According to HSE06, F on O's site in rutile TiO2 [P42/mnm] (charge 0, spin 1/2, about Cs symmetry, nucleus: Ti with 6 O at 1.88 to 2.01 Å, 2.84 Å from the atom with the most spin) (remark: hardly checked against measurements for such a metal; much of the isotropic part may be the PAW potential's error; the orbital term is left out, and may be large) has a ⁴⁷Ti isotropic hyperfine coupling constant of 1.83 MHz.